DFT results

## B1 PbTe
HSEsol results
computed electronic band gap: 1.12 eV
expt.: band gap 0.3 eV (298 K)